Calculated properties

| Formula | System | Theory | Remark | Result |
|---|---|---|---|---|
| amorphous SiO2 with 4.1×10¹⁴ OH/cm² | reaction O-H* + Hf(MeCp)2Me(OMe) → O-Hf(MeCp)2Me* + MeOH (Hf(MeCp)2Me(OMe) = methoxo(methyl)bis(methylcyclopentadienyl)hafnium) at a full inhibitor layer of acetic acid (bound by AcOH + OH* → C2H3O2* + H2O; 3.4 per nm²), at a gas pressure of 10 Pa, in a 1.45 nm² simulation cell | transition-state theory on r²SCAN+rVV10 | not checked against measurements; a spectator ligand has slipped on or left its metal; from a constrained structure, not a true saddle; one patch of a glass that a learned potential made; the slab has a lower form; with estimated vibrations | log10 of the attempt frequency for reaction from the adsorbed state in s⁻¹ at 250 °C 10.1; log10 k_fwd (k_fwd in s⁻¹, adsorbed reactant) at 250 °C -9.5 |
| bare W(110) | reaction AlMe3 → AlMe2* + Me* (AlMe3 = trimethylaluminium) at a full inhibitor layer of bis(dimethylamino)dimethylsilane (bound by SiMe2(NMe2)2 → SiC4H12N* + C2H6N*; 1.3 per nm²), 1.48 nm² cell, gas at 10 Pa | transition-state theory on r²SCAN+rVV10 | not checked against measurements; from a constrained structure, not a true saddle; the top may be a constrained point on the way into the layer; with estimated vibrations | log10 of the attempt frequency for reaction from the adsorbed state in s⁻¹ at 250 °C 12.1; log10 k_fwd (k_fwd in s⁻¹, adsorbed reactant) at 250 °C 7.3 |
| amorphous Al2O3 with 7.2×10¹⁴ OH/cm² | reaction MoCl5 → MoCl4* + Cl* at a full inhibitor layer of ethanethiol (bound by EtSH + OH* → C2H5S* + H2O; 4.5 per nm²), at a gas pressure of 10 Pa, in a 1.11 nm² simulation cell | transition-state theory on r²SCAN+rVV10 | not checked against measurements; from a constrained structure, not a true saddle; one patch of a glass that a learned potential made; the slab has a lower form; with estimated vibrations | log10 of the attempt frequency for reaction from the adsorbed state in s⁻¹ at 400 °C 13.2; log10 k_fwd (k_fwd in s⁻¹, adsorbed reactant) at 400 °C -3.9 |
| bare ruthenium(0001) | reaction [C11H19O2]* + HfCp(NMe2)3 → NMe2* + [C11H19O2]Hf(C5H5)(NMe2)2* (HfCp(NMe2)3 = (cyclopentadienyl)tris(dimethylamido)hafnium) at a full inhibitor layer of 2,2,6,6-tetramethyl-3,5-heptanedione (enol) (bound by Hthd → C11H19O2* + ½ H2; 1.9 per nm²), at a gas pressure of 10 Pa, in a 1.57 nm² simulation cell | transition-state theory on r²SCAN+rVV10 | not checked against measurements; from a constrained structure, not a true saddle; with estimated vibrations | log10 of the attempt frequency for reaction from the adsorbed state in s⁻¹ at 250 °C 8.4; log10 k_fwd (k_fwd in s⁻¹, adsorbed reactant) at 250 °C -18.6 |
| Cu2O(100) surface bearing 5.6 bridging OH groups per nm², representing the native oxide of copper | reaction O-H* + MoO2Br2 → O-MoOBr2(OH)*, at a gas pressure of 10 Pa, in a 1.43 nm² simulation cell | transition-state theory on r²SCAN+rVV10 | this method missed its lab check on sticking probabilities; an electron probably moves on adsorption; with estimated vibrations | log10 of the attempt frequency for reaction from the adsorbed state in s⁻¹ at 250 °C 12.8; log10 k_fwd (k_fwd in s⁻¹, adsorbed reactant) at 250 °C 2.2 |
| bare Cu(111) | reaction Ru(tmm)(CO)3 → Ru(CO)3* + tmm* (Ru(tmm)(CO)3 = tricarbonyl(trimethylenemethane)ruthenium) at a full inhibitor layer of benzotriazole (bound by benzotriazole → C6H4N3* + ½ H2; 4.7 per nm²), 1.48 nm² cell, gas at 10 Pa | transition-state theory on r²SCAN+rVV10 | not checked against measurements; a surface atom is drawn up, over an unknown barrier; from a constrained structure, not a true saddle; its electronic state is in doubt; with estimated vibrations | log10 of the attempt frequency for reaction from the adsorbed state in s⁻¹ at 250 °C 13.3; log10 k_fwd (k_fwd in s⁻¹, adsorbed reactant) at 250 °C -23.7 |
| bare TiN(100) slab | reaction [C5H7O2]* + Mo(PhEt)2 → [C5H7O2]Mo(PhEt)* + PhEt (Mo(PhEt)2 = bis(ethylbenzene)molybdenum) at a full inhibitor layer of acetylacetone (enol) (bound by Hacac → C5H7O2* + ½ H2; 3.4 per nm²), less one molecule per cell,, at a gas pressure of 10 Pa, in a 1.78 nm² simulation cell | transition-state theory on r²SCAN+rVV10 | not checked against measurements; from a constrained structure, not a true saddle; its electronic state is in doubt; with estimated vibrations | log10 of the attempt frequency for reaction from the adsorbed state in s⁻¹ at 250 °C 12.8; log10 k_fwd (k_fwd in s⁻¹, adsorbed reactant) at 250 °C -15.9 |
| bare molybdenum(110) | reaction Ru(tmm)(CO)3 → C7H5O3Ru* + H* (by C-H scission; Ru(tmm)(CO)3 = tricarbonyl(trimethylenemethane)ruthenium) at a full inhibitor layer of acetylacetone (enol) (bound by Hacac → C5H7O2* + ½ H2; 3.3 per nm²), at a gas pressure of 10 Pa, in a 1.54 nm² simulation cell | transition-state theory on r²SCAN+rVV10 | not checked against measurements; with estimated vibrations | log10 of the attempt frequency for reaction from the adsorbed state in s⁻¹ at 250 °C 10.6; log10 k_fwd (k_fwd in s⁻¹, adsorbed reactant) at 250 °C -16.4 |
| hydroxylated m-ZrO2(-111) with 4.5 bridging OH/nm² | reaction [C2H3O2]* + Hf(NMe2)4 → NMe2* + [C2H3O2]Hf(NMe2)3* (Hf(NMe2)4 = tetrakis(dimethylamido)hafnium) at a full inhibitor layer of acetic acid (bound by AcOH + OH* → C2H3O2* + H2O; 4.5 per nm²), at a gas pressure of 10 Pa, in a 1.33 nm² simulation cell | transition-state theory on r²SCAN+rVV10 | not checked against measurements; from a constrained structure, not a true saddle; the constraint may raise the top; the top lies beyond the product, and no barrier on the way was located; with estimated vibrations | log10 of the attempt frequency for reaction from the adsorbed state in s⁻¹ at 250 °C 13.1 |
| amorphous Si3N4 with 4.3 NH2 and 4.3 NH per nm² | reaction [C4H7O2]* + HfCp(NMe2)3 → NMe2* + [C4H7O2]Hf(C5H5)(NMe2)2 (HfCp(NMe2)3 = (cyclopentadienyl)tris(dimethylamido)hafnium) at a full inhibitor layer of butanoic acid (bound by nPrCOOH + NH2* → C4H7O2* + NH3; 4.3 per nm²), less one molecule per cell,, 1.16 nm² cell, gas at 10 Pa | transition-state theory on r²SCAN+rVV10 | not checked against measurements; a higher saddle may lie on the way; an unconfirmed saddle; its edge-sharing tetrahedra may be unusually reactive; one patch of a glass that a learned potential made; the slab has a lower form; with estimated vibrations | log10 of the attempt frequency for reaction from the adsorbed state in s⁻¹ at 250 °C 11.0 |
| amorphous TiO2 with 4.1×10¹⁴ OH/cm² | reaction O-[C6H11]* + MoCl5 → O-MoCl4* + [C6H11]Cl at a full inhibitor layer of 3-hexyne (bound by hexyne + H* → C6H11*; 2.7 per nm²), at a gas pressure of 10 Pa, in a 1.46 nm² simulation cell | transition-state theory on r²SCAN+rVV10 | not checked against measurements; an unconfirmed saddle; one patch of a glass that a learned potential made; with estimated vibrations | log10 of the attempt frequency for reaction from the adsorbed state in s⁻¹ at 400 °C 13.2; log10 k_fwd (k_fwd in s⁻¹, adsorbed reactant) at 400 °C 3.1 |
| amorphous HfO2 with 6.7×10¹⁴ OH/cm² | reaction OH* + SiMe3(NHSiMe3) → hmds* + H2O (SiMe3(NHSiMe3) = hexamethyldisilazane), at a gas pressure of 10 Pa, in a 1.19 nm² simulation cell | transition-state theory on r²SCAN+rVV10 | this method missed its lab check on sticking probabilities; one patch of a glass that a learned potential made; with estimated vibrations | log10 of the attempt frequency for reaction from the adsorbed state in s⁻¹ at 250 °C 11.7; log10 k_fwd (k_fwd in s⁻¹, adsorbed reactant) at 250 °C 2.1 |